Computed values

When a Ta interstitial (Taᵢ) in dysprosium oxide Dy₂O₃ (Ia3̄, cubic) is calculated with DD-RSH-CAM (remark: a lower state may be missing; spin-orbit coupling matters here, and is left out; a charge may not be stable; less sure for a partly filled d or f shell; the host's gap may be too wide; this method missed its lab check), the transition level above valence band (0/-1) is 6.10 eV and the transition level below conduction band (0/-1) is 0.62 eV.
We ran DD-RSH-CAM on a C substitutional on B (CB) in Al₇BN₈ (Cm, monoclinic) (chemically ordered alloy) (remark: this method missed its lab check) and found that its transition level above valence band (0/-2) is 4.43 eV and its transition level below conduction band (0/-2) is 1.47 eV.
When a C vacancy (VC) in β-SiC (net spin moment: 0 μB for charge +2, 1 μB for charge +1) is calculated with HSE06, the transition level above valence band (+2/+1) is 1.76 eV and the transition level below conduction band (+2/+1) is 0.47 eV.
When a N substitutional on S (NS) in sphalerite (ZnS) (net spin moment: 1 μB for charge +2, 0 μB for charge +1) is calculated with HSE06 (remark: it has rearranged away from the named sites), the transition level above valence band (+2/+1) is 0.07 eV and the transition level below conduction band (+2/+1) is 3.30 eV.
We ran DD-RSH-CAM on a Pd substitutional on Pb (PdPb) in ordered PbZr₀.₅Ti₀.₅O₃ (R3m, rhombohedral) (lattice site of multiplicity 3 and Wyckoff letter a, bonded to 9 O, bond lengths averaging 2.77 Å) (remark: a lower state may be missing; less sure for a partly filled d or f shell; a charge may not be stable) and found that its transition level above valence band (+2/+1) is 0.78 eV, its transition level below conduction band (+2/+1) is 3.64 eV, its transition level above valence band (+1/0) is 0.85 eV and its transition level below conduction band (+1/0) is 3.57 eV.
We ran r2SCAN on the N-Ta pair (NO–TaHf) in ferroelectric orthorhombic HfO₂ (ground-state configuration in each charge state) (remark: its two charges lie on unlike sites or axes; not checked against measurements) and found that its transition level above valence band (+1/0) is 0.91 eV, its pressure coefficient of the transition level's height above the valence band (+1/0) is 2 meV/GPa and its pressure coefficient of the transition level's depth below the conduction band (+1/0) is 10 meV/GPa.
We ran HISS on a C substitutional on O (CO) in hexagonal La₂O₃ (P3̄m1, trigonal) (μ_tot(q = +6) = 0 μB, μ_tot(q = +5) = 1 μB, q = +6 in a metastable atomic configuration) (remark: one charge is never the lowest (negative U); an unsure charge correction; this method missed its lab check) and found that its transition level above valence band (+6/+5) is 3.40 eV and its transition level below conduction band (+6/+5) is 2.49 eV.
We ran DD-r2SCAN on the Ge-Zr pair (GeAl–ZrAl) in alpha-Al₂O₃ (ground-state configuration in each charge state) (remark: not checked against measurements) and found that its transition level above valence band (-1/-2) is 8.21 eV, its pressure coefficient of the transition level's height above the valence band (-1/-2) is 30 meV/GPa and its pressure coefficient of the transition level's depth below the conduction band (-1/-2) is 21 meV/GPa.